1. dangling orbital on indium coordinated by two P and one O in the vicinity of the interface that Al2O3 forms with the In-terminated (001) surface of InP, 0.5 Å into the InP from interface 1, the upper cation-terminated (001) face of InP against Al2O3, total charge +1, reaction: In-H → bare In + H in a nearby bond: HISS (remark: one path at one site in one model; the bonds that change differ from those named; not checked against measurements) reverse activation energy 0.76 eV
2. missing O atom near the interface of amorphous Y2O3 with amorphous SiO2, 1.3 Å into the amorphous Y2O3 from interface 1, total charge 0, reaction: among the atoms of the O vacancy + H2, a step that breaks Y-O, Y-H, Y-O and Y-H and forms Y-H, Y-O, Y-H and Y-H: hybrid DFT (HSE06) (remark: one path at one site in one model; a more direct path may be much lower; an end point may not be fully relaxed; more than one step, with one saddle converged; the path dips below its end; not checked against measurements) reverse activation energy 1.29 eV
3. bare β-Si3N4(0001), reaction Ti(NMe2)4 → Ti(NMe2)3* + NMe2* (dissociative adsorption), 1.50 nm² cell: r²SCAN+rVV10 (remark: this method missed its lab check on barriers; a lower path may exist; other bonds change too) reverse activation energy 1.91 eV
4. an O vacancy near the interface of amorphous La2O3 on amorphous HfO2, 0.5 Å into the amorphous La2O3 from interface 1, total charge 0, reaction: the O vacancy + H2 → 2 H on its cations: DFT (r2SCAN) (remark: one path at one site in one model; the H2 is bound to the site; a doubtful saddle; no saddle lies above both ends; not checked against measurements) reverse activation energy 2.39 eV